TiW (Fd-3m, #227) by r2SCAN → elastic shear modulus 53 GPa, E-modulus 144 GPa
chalcopyrite CuGaS2 by r2SCAN → maximum thickness-extensional electromechanical coupling k_t² 0.1 %, highest longitudinal piezoelectric charge constant 0.9 pC/N, maximum longitudinal piezoelectric constant e33 0.09 C m⁻², max. clamped-film piezoelectric constant e31,f 0.09 C m⁻², maximum longitudinal piezoelectric voltage coefficient 10.0 mV m/N, maximum energy harvesting figure of merit e31,f²/ε 0.1 GPa